gaseous GaCl3(NCMe), name: (acetonitrile)trichlorogallium by G0W0@ωB97X-D3(BJ)//ωB97X-D3(BJ) (remark: not checked against measurements) → BE of occupied level 8 (levels counted from the highest, degeneracies grouped) 17.8 eV, BE of occupied level 9 (levels counted from the highest, degeneracies grouped) 19.3 eV, BE of occupied level 10 (levels counted from the highest, degeneracies grouped) 23.9 eV, BE of occupied level 11 (levels counted from the highest, degeneracies grouped) 24.6 eV, BE of occupied level 12 (levels counted from the highest, degeneracies grouped) 26.7 eV, BE of occupied level 13 (levels counted from the highest, degeneracies grouped) 27.1 eV
near-interface O_i at the GaN(0001)/HfO2 interface, 3.5 Å into a-HfO2 from interface 1, Ga-face GaN(0001)/a-HfO2, bonded to 3 Hf + 1 O for q = 0, to 4 Hf for q = -2 by HSE06 (remark: one site in one model; includes a wider rearrangement of the stack; not converged with the cell's size; this method missed its lab check; includes rebonding) → mass-weighted structural difference between the equilibrium geometries in charge states 0 and -2 28.3 amu^½ Å
β-Si3N4(0001) functionalized with NH2 at 6.0/nm² and NH at 6.0/nm², band of the rock of NH2 bonded to Si (3 modes per cell) at the reacting site before the step N-H* + RuCp2 → N-Ru(C5H5)* + CpH, supercell cross-section 1.5 nm² by PBEsol (remark: such values missed their lab check in r2SCAN+rVV10) → harmonic vibrational frequency (intensity-weighted average) 869 cm^-1
Ce-doped MgZnO2 (Pmc2₁), 6.25% Ce_Zn, 1.3×10²¹ cm⁻³, neutral dopants arranged periodically in an ordered alloy, fixed undoped r2SCAN cell, without spin-orbit interaction by HSE06 on r2SCAN geometries (remark: not checked against measurements; unreliable, as the coarse k-mesh may polarize the carriers falsely) → VBM spin splitting (minority − majority) 0.000 eV, CBM spin splitting (minority − majority) 0.016 eV